Simulation summary

| crystal | case | theory | remark | common logarithm of the ratio of the uptake rate on nitrided Si to that on HfO$_2$ at 250 °C | common logarithm of the ratio of the uptake rate on nitrided Si to that on HfO$_2$ at 400 °C | common logarithm of the ratio of the uptake rate on nitrided Si to that on HfO$_2$ at 550 °C |
|---|---|---|---|---|---|---|
| Si(100)-(2×1), with one NH2 and one H on each dimer, and every NH2 on the same side of the row versus amorphous HfO2 with 6.7 OH per nm² | initial uptake of MoO2Cl2 with no inhibitor, precursor at 10 Pa | transition-state theory on r2SCAN+rVV10 (no better than guessing on published processes) | this method missed its lab check on sticking probabilities; first steps on ideal surfaces, not a film's selectivity; one patch of a glass that a learned potential made; this approach missed its lab check on selectivity | -0.8 | -1.6 | -2.1 |